ferric arsenate (No. 31) / r2SCAN+U / ρ 4.85 g/cc; vs experiment: FeAsO4 (monoclinic, P21/c): density = 4.32 g/cm³ (single crystal, specific gravity)